First-principles data

* amorphous HfO2 with 6.7 OH per nm², surface Hf atom (bonded to 6 O, and to N of the adsorbate; 3.0 Å below the adsorbate-free surface's top heavy atom) beside the adsorbed product of the step O-H* + ZrCp(NMe2)3 → O-Zr(C5H5)(NMe2)2* + HNMe2, coverage 0.84 per nm²: HSE06 ΔSCF on r²SCAN+rVV10 geometries (remark: its lab check passed, but had no case like this; one small patch, and a learned potential made the glass; the product may have lower forms; less sure for a transition metal in a compound) Hf 4f7/2 relative binding energy (substrate line set to zero) 0.42 eV